Crystal; Symmetry; Theory; Result
Zr5Co4Ni; C2/m; r²SCAN; "calculated density 7.60 g/cm³; E_hull (compound itself excluded from the hull) 81 meV/atom; cohesion energy 5.47 eV per atom; electronic DOS g(E_F) 0.68 per eV per atom"
MoW; #227; MS2; "calculated density 14.94 g/cm³; electronic DOS g(E_F) 0.52 per eV per atom"